Crystal, Space group, Case, Theory, Result
Sn2S3Se, P3m1, -, PBE+D3(BJ), lattice constant a 3.708 Å; length of lattice vector c 11.77 Å; crystal density 4.887 g/cm^3; average nearest-neighbor distance 2.611 Å; average distance from Sn to its 6 nearest neighbors 2.619 Å
PbSnSTe, R3m, -, DFT-PBEsol, lattice constant a 4.311 Å; length of lattice vector c 21.03 Å; crystal density 7.148 g/cm^3; average nearest-neighbor distance 2.975 Å; average distance from Te to its 6 nearest neighbors 3.158 Å
WTe2, -, "sheet, two layers, turned 180°, Te over Te", rev-vdW-DF2, lattice constant a 3.532 Å; average nearest-neighbor distance 2.735 Å; distance between the outermost atomic planes 11.43 Å; center-to-center interlayer distance 7.785 Å
TiS₂, -, "sheet, parallel-stacked bilayer, S on top of Ti", PBE+D3(BJ), lattice constant a 3.365 Å; average nearest-neighbor distance 2.414 Å; distance between the outermost atomic planes 8.692 Å; center-to-center interlayer distance 5.821 Å
Ta₂PSbS₂, "Cm, monoclinic", -, DFT-PBE, lattice constant a 8.849 Å; b 3.300 Å; length of lattice vector c 8.108 Å; crystal density 8.190 g/cm^3; average nearest-neighbor distance 2.516 Å; β angle of the conventional unit cell 97.56 °
ZrSSe, -, "sheet, two monolayers stacked with a 180° twist, sulfur above sulfur", PBE+D3(BJ), lattice constant a 3.691 Å; average nearest-neighbor distance 2.598 Å; distance between the outermost atomic planes 9.038 Å; center-to-center interlayer distance 5.989 Å
IrO2, -, "sheet, two layers, turned 180°, O over O", r2SCAN+D3(BJ), lattice constant a 3.125 Å; average nearest-neighbor distance 2.017 Å; distance between the outermost atomic planes 6.459 Å; center-to-center interlayer distance 4.645 Å
Sb₂SeTe₂, -, "sheet, bilayer, one layer rotated by 180°, Te directly above Se", PBE+D3(BJ), lattice constant a 4.157 Å; average nearest-neighbor distance 2.947 Å; distance between the outermost atomic planes 18.19 Å; center-to-center interlayer distance 10.91 Å